{"compound": "sulvanite Cu₃VS₄", "method": "HSE06", "theoretical Eg^dir [eV]": 2.37}
{"compound": "Cd1 F6 Fe1 Li1", "space_group": "P3̄1c", "method": "HSE06", "theoretical Eg^dir [eV]": 5.25, "D_calc [g/cm³]": 4.35, "energy above the convex hull of competing phases [meV atom⁻¹]": -13}
{"compound": "hilgardite-1A (Ca2B5O9Cl·H2O)", "space_group": "P1", "method": "HSE06", "theoretical Eg^dir [eV]": 7.07}
{"compound": "Co2 Cs2 K4 O5", "space_group": "P4₂/mnm", "method": "HSE06", "theoretical Eg^dir [eV]": 3.21}
{"compound": "O4 Sn1 V1", "space_group": "P1̄", "method": "r²SCAN+U", "theoretical Eg^dir [eV]": 1.07}
{"compound": "BiSbTe3", "space_group": "R3m", "method": "HSE06", "theoretical Eg^dir [eV]": 0.64, "theoretical band gap with SOC [eV]": 0.06}
{"compound": "Be1 Cu2 Si1 Te4", "space_group": "I4̄2m", "method": "HSE06", "theoretical Eg^dir [eV]": 1.06, "theoretical band gap with SOC [eV]": 0.60}
{"compound": "Ba1 Se3 Si1", "space_group": "C2/m", "method": "HSE06", "theoretical Eg^dir [eV]": 3.11}
{"compound": "ilmenite MgSnO₃", "method": "HSE06", "theoretical Eg^dir [eV]": 4.82, "D_calc [g/cm³]": 5.64, "energy above the convex hull of competing phases [meV atom⁻¹]": 15}
{"compound": "chalcopyrite MgGeP₂", "experiment": "MgGeP2 (sphalerite, F-43m): band gap 2.0 eV", "method": "LDA", "theoretical Eg^dir [eV]": 1.24}
{"compound": "As1 Be1 P1 Si1", "space_group": "Cc", "method": "HSE06", "theoretical Eg^dir [eV]": 1.69, "theoretical band gap with SOC [eV]": 1.64}
{"compound": "Ba1 F5 La1", "space_group": "P4/nmm", "method": "HSE06", "theoretical Eg^dir [eV]": 8.56, "theoretical band gap with SOC [eV]": 8.53}